Simulation summary

r2SCAN+rVV10 gives Gd(OH)2Cl·H2O [C2/m, monoclinic] a largest atom-resolved magnetic moment of 6.89 μB, a μ_0M_s of 0.00 T and a magnetic energy difference ΔE = E_other − EFM (lowest-energy other order) of -1 meV per magnetic atom.